Computed values

Calculations on the gas-phase reaction W(CO)5(NCMe) → W(CO)4(NCMe) + CO (NCMe: acetonitrile) with a collision-limit estimate on r2SCAN-D4//PBE0-D3(BJ) (remark: not checked against measurements) yield a log₁₀ of the upper-bound high-pressure-limit rate coefficient in s⁻¹ at 200 °C of -2.2, a log₁₀ of the upper-bound high-pressure-limit rate coefficient in s⁻¹ at 300 °C of 1.4 and a log₁₀ of the upper-bound high-pressure-limit rate coefficient in s⁻¹ at 400 °C of 3.9. Calculations on the gas-phase reaction PtBr → Pt + Br with a collision-limit estimate on CCSD(T)//PBE0-D3(BJ) (remark: not checked against measurements; spin-orbit coupling is treated only roughly; a ground state's spin is unsure; the program warned about an electronic state) yield a log₁₀ of the upper-bound high-pressure-limit rate coefficient in s⁻¹ at 200 °C of -13.6, a log₁₀ of the upper-bound high-pressure-limit rate coefficient in s⁻¹ at 300 °C of -8.7 and a log₁₀ of the upper-bound high-pressure-limit rate coefficient in s⁻¹ at 400 °C of -5.2. Calculations on the gas-phase reaction Re(CF3)(CO)5 → Re(CF3)(CO)4 + CO with a collision-limit estimate on PBE0-D3(BJ) (remark: not checked against measurements) yield a log₁₀ of the upper-bound high-pressure-limit rate coefficient in s⁻¹ at 200 °C of -1.5, a log₁₀ of the upper-bound high-pressure-limit rate coefficient in s⁻¹ at 300 °C of 1.9 and a log₁₀ of the upper-bound high-pressure-limit rate coefficient in s⁻¹ at 400 °C of 4.3. Calculations on the gas-phase reaction Ag(guan) → Ag + guan (guan: N,N'-diisopropyl-2-dimethylamidoguanidinato) with a collision-limit estimate on CCSD(T)//PBE0-D3(BJ) (remark: not checked against measurements; the program warned about an electronic state) yield a log₁₀ of the upper-bound high-pressure-limit rate coefficient in s⁻¹ at 200 °C of -5.3, a log₁₀ of the upper-bound high-pressure-limit rate coefficient in s⁻¹ at 300 °C of -1.4 and a log₁₀ of the upper-bound high-pressure-limit rate coefficient in s⁻¹ at 400 °C of 1.3. Calculations on the gas-phase reaction GeCl3(O2CH) → GeCl3 + O2CH with a collision-limit estimate on CCSD(T)//PBE0-D3(BJ) (remark: not checked against measurements; a large T1 diagnostic; the program warned about an electronic state) yield a log₁₀ of the upper-bound high-pressure-limit rate coefficient in s⁻¹ at 200 °C of -23.2, a log₁₀ of the upper-bound high-pressure-limit rate coefficient in s⁻¹ at 300 °C of -15.8 and a log₁₀ of the upper-bound high-pressure-limit rate coefficient in s⁻¹ at 400 °C of -10.6. Calculations on the gas-phase reaction Ta(OH) → Ta + OH with a collision-limit estimate on CCSD(T)//PBE0-D3(BJ) (remark: not checked against measurements; spin-orbit coupling is treated only roughly; a large T1 diagnostic; the program warned about an electronic state) yield a log₁₀ of the upper-bound high-pressure-limit rate coefficient in s⁻¹ at 200 °C of -34.9, a log₁₀ of the upper-bound high-pressure-limit rate coefficient in s⁻¹ at 300 °C of -26.1 and a log₁₀ of the upper-bound high-pressure-limit rate coefficient in s⁻¹ at 400 °C of -19.8. With a collision-limit estimate on PBE0-D3(BJ), we obtain for the gas-phase reaction Rh(C5Me5)(cod) → Rh(cod) + C5Me5 (cod: 1,5-cyclooctadiene) (remark: not checked against measurements) a log₁₀ of the upper-bound high-pressure-limit rate coefficient in s⁻¹ at 200 °C of -20.4, a log₁₀ of the upper-bound high-pressure-limit rate coefficient in s⁻¹ at 300 °C of -13.2 and a log₁₀ of the upper-bound high-pressure-limit rate coefficient in s⁻¹ at 400 °C of -8.2. With a collision-limit estimate on r2SCAN-D4//PBE0-D3(BJ), we obtain for the gas-phase reaction Fe(triaz)3 → Fe(triaz)2 + triaz (triaz: 1,3-diisopropyltriazenido) (remark: not checked against measurements; the functionals disagree widely; a ground state's spin is unsure) a log₁₀ of the upper-bound high-pressure-limit rate coefficient in s⁻¹ at 200 °C of 0.1.